Simulation summary

Cu3Ni3Sn2 (space group Fmmm) / GGA-PBEsol / E_form -0.10 eV atom⁻¹